Q: What does DD-r2SCANH give for S substituting for I in H4NI in P4/nmm (1 in 8)?
A: The calculated ε(lowest unoccupied) − ε(highest occupied) is 3.772 eV, the total spin moment ms of the cell is 1 μ_B and the largest atomic spin magnetic moment is 0.512 μ_B.

Task: estimate the DFT-HSE06 result for Au₅Cu₄Ge (101) in P4/mmm, No. 123 (6.1-Å-thick slab).
Answer: calculated bandgap 0.00 eV